Calculated properties

Within r²SCAN+rVV10, one cobalt adatom on a 1×1 commensurate niobium overlayer two atomic layers thick on Mo(110) (remark: functionals disagree on its spin; the added element's arrangement is assumed) is found to have a distance to the nearest Nb atom (at the easiest hop's saddle) of 2.47 Å, a height above the clean surface's outermost atom (at the easiest hop's saddle) of 1.98 Å, a Bader charge (at the easiest hop's saddle) of -0.35 e and a magnitude of its Hirshfeld spin moment (at the easiest hop's saddle) of 1.97 μB.